Simulation summary

Nb₂CCl₂ in R3̄m | r2SCAN+rVV10 | atomic volume: 16.8 A^3/atom
LiAgO in I4/mmm | r²SCAN | formation energy per atom: -1.12 eV/atom
CaMgPH in P4/nmm | GGA-PBE | ρ_calc: 2.28 g/cc | energy above the lowest-energy combination of other phases: 63 meV per atom | cohesive energy Ec: 3.05 eV/atom
NaCoO₂ in Pna2₁, transition: Néel | r2SCAN+U linear response, Monte Carlo | linear-response Néel temperature TN: 466 K
Sr(OH)₂·H₂O in Cm | r2SCAN+rVV10 | net magnetization: 0.00 μ_B/atom
LaMn₇O₁₂ in Im3̄ | r²SCAN | atomic volume: 10.4 A^3/atom
Ba₃Ni₂O₄(PO₄)₂ in C2/m | r2SCAN+U | ρ_calc: 4.87 g/cc | energy above the lowest-energy combination of other phases: 177 meV per atom
Tl₂AuNbO₄ in C2/m | r2SCAN+rVV10 | calculated bandgap energy: 2.42 eV
V₃CN in C2/m | r²SCAN | atomic volume: 9.9 A^3/atom
SrGe₂S₅ in C2 | r²SCAN | formation energy per atom: -0.88 eV/atom
Ca5In2Te3Cl10 in R-3m | r2SCAN+rVV10 | formation energy per atom: -2.17 eV/atom
YSc₂UO₆ in Pmc2₁ | r2SCAN+U | ρ_calc: 6.72 g/cc | energy above the lowest-energy combination of other phases: 35 meV per atom